Calculations on CoLiF4 (P2_1/c) (-3% [100] uniaxial strain) with MACE-MPA-0 (machine-learned potential) (remark: not the ground state) yield a lowest optical phonon at the zone centre (negative if imaginary) of 75.85 cm⁻¹.

With WC, we obtain for In3AlP4 (P-43m) (-1.2% biaxial strain in the (001) plane) a volume of 23.7 Å³ per atom.

Calculations on GeHfO4 (Cmmm) (-2.4% [001] uniaxial strain) with SevenNet-l3i5 (machine-learned potential) yield a lowest optical phonon at the zone centre (negative if imaginary) of 139.6 cm⁻¹.

Calculations on rock-salt YTe (Fm-3m) with PBEsol yield an elastic constant C44 of 8.20 GPa.

With GFN1-xTB (tight binding), we obtain for NiCoSi4 (P4/mmm) ((001) biaxial strain, ε = -3%) (remark: without LO-TO splitting) a top optical phonon of 370 cm⁻¹.

With vdW-DF-cx, we obtain for NbVS4 (P-6m2) ((0001) biaxial strain, ε = -2.4%) a net moment of 0.15 μB per atom.

Calculations on Zn4LaCe (Imm2) ((001) biaxial strain, ε = +1.5%) with MACE-MPA-0 (machine-learned potential) yield an energy relative to the unstrained cell of 2.065 meV/atom and a mean in-plane stress, positive in tension of 1.008 GPa.

With LDA, we obtain for ordered AlSe0.5S0.5 (P-6m2) ((0001) biaxial strain, ε = -1.2%) a volume of 21.9 Å³ per atom.